[MACE-MPA-0 (machine-learned potential)] CaAu5Ge2 (space group Immm): atomic volume = 20.6 Å3/atom
[r2SCAN] ordered Pb2MgSe2.5Te0.5 (space group P-3m1), on the lattice of Pb4Cd2Se5Te: C33 = 80.60 GPa, C44 = 35.15 GPa, Poisson's ratio (Hill) = 0.265, longitudinal wave velocity of the polycrystalline aggregate = 3.490 km/s, shear sound speed (polycrystalline) = 1.972 km/s, Debye temperature from elastic constants = 214.9 K
[r2SCAN] CuGaSi2O6 (space group R3), -2% biaxial strain in the (0001) plane (remark: doubtful): hole eff. mass (directional harmonic avg.) = 5.687 m_0
[SevenNet-0 (machine-learned potential)] Mn2CrTiS6 (space group R3) (remark: not the ground state; without LO-TO splitting): highest phonon wavenumber at q = 0 (without LO–TO splitting) = 358 cm⁻¹
[MACE-MPA-0 (machine-learned potential)] Pd5Cu (space group P-62m): G_VRH = 43.82 GPa, Young's modulus E in the Hill approximation = 119.2 GPa, C11 = 204.3 GPa, C12 = 128.1 GPa, C13 = 90.88 GPa, C33 = 246.8 GPa
[HSE06+BSE] SiBr4 (space group I-43m), at 0.5 GPa: binding energy E_b of the lowest-energy direct exciton = 1.801 eV, lowest optically allowed excitonic transition energy = 4.485 eV, n at 589 nm including e–h interaction = 1.842
[MACE-MPA-0+D3(BJ) (machine-learned potential)] C6H16Cu2N2O12 (space group P-1), at 1.5 GPa: softest optical mode frequency at q = 0 (negative if unstable) = 43.27 cm⁻¹
[PBEsol] Pd2Ga3 (space group P63/mmc): softest optical mode frequency at q = 0 (negative if unstable) = 66.73 cm⁻¹